Simulation summary

SrAgBiSe3 (space group P21/m), (010) facet, film thickness 8.4 Å / HLE17 / ionization potential 6.36 eV
1T-PdSe2 / hybrid DFT (HSE06) / calculated band gap 0.00 eV [expt.: PdSe2 (distorted pyrite-type orthorhombic, Pbca): band gap 0.4 eV]
Ru2NiAl2 (space group I4mm), (110) facet, film thickness 6.2 Å / optB86b-vdW / work function 4.99 eV
Ca2PN3 (space group Cmce) / HISS / calculated band gap 4.57 eV